DFT results

- cesium sodium zinc fluoride Cs₃Na₂ZnF₉ (P-3m1): HSE06 calculated band gap 0.0 eV